Calculated properties

Compound & Symmetry & Method & Result \\
\hline
Pt2PdCuO6 & Cmmm & r2SCAN & ΔEf -0.7 eV/atom \\
C5H7N2O3PZn & P21/c & r2SCAN+rVV10 & C11 28.0 GPa; C12 14.3 GPa; C13 12.9 GPa; C22 26.9 GPa; C23 13.6 GPa; C33 34.7 GPa \\
Ni3AgSb8 & R-3 & r2SCAN & average atomic basin volume of nickel from Bader analysis 14.2 Å^3; average atomic basin volume of silver from Bader analysis 20.0 Å^3; average atomic basin volume of antimony from Bader analysis 24.8 Å^3 \\
Ga2CuMg8 & C2/m & r2SCAN & ρλ along the worst axis 15.9 ×10⁻¹⁶ Ω m² \\